DFT results

ellisite (Tl3AsS3) [R3m] by HSE06@PBE -> calculated bandgap 1.65 eV
BaGd [Pm-3m], -2% biaxial strain in the (001) plane by DFT (LDA) -> magnetic moment per atom 3.79 Bohr magnetons per atom
Ti3C2Ge MAX phase by WC (remark: doubtful: it includes the strain energy of another functional's geometry) -> enthalpy of formation -0.98 eV per atom
CuCo2Ni [P3m1], on the lattice of IrCo2Ni by DFT-PBEsol (remark: doubtful) -> DOS within ~0.2 eV of E_F 0.846 states/eV per atom, spin polarization near the Fermi level -58.77 %
calcite-type FeCO3, biaxial ε_∥ = +0.8%, (0001) plane by LAK -> DOS within ~0.2 eV of E_F 0.798 states/eV per atom, spin polarization near the Fermi level -100 %, largest local magnetic moment (spin contribution) 3.691 Bohr magnetons; vs experiment: unstrained FeCO3 (calcite type, R-3c): ordered moment = 5 μB (for Fe, neutron diffraction)
LaScBr4Cl2 [Pm] by DFT (r2SCAN) -> unit-cell parameter a 8.599 Å, b-axis length 3.783 Å, length of lattice vector c 8.758 Å, D_calc 3.744 g/cc, mean distance to the closest neighbouring atom 2.790 Å, β (conventional cell) 116.6 deg
BaSrZr2O6 [Imm2], +1.2% uniaxial deformation along [001] by SevenNet-l3i5 (machine-learned potential) -> total energy per atom referenced to zero strain 1.445 meV/atom, axial stress under uniaxial loading (tensile positive) 2.598 GPa
GaBCO, sheet by GLLB-SC -> hole effective mass m_h* harmonically averaged over directions 0.395 m0
CdPt7 [Fm-3m] by GFN1-xTB (tight binding) -> cell volume per atom 16.9 Å3/atom
MgZn3Sb2S [P4/mmm] by DFT-PBE -> DOS within ~0.2 eV of E_F 0.371 states/eV per atom
Ti4S4Te3Se, sheet by DFT (LDA) -> vacuum work function 5.01 eV
Mn3Fe3Zr2N2 [P-4m2] by DFT-PBE -> D_calc 7.922 g/cc, mean distance to the closest neighbouring atom 2.080 Å, unit-cell parameter a 3.847 Å, length of lattice vector c 7.687 Å, mean Zr-site bond distance (CN = 12) 2.720 Å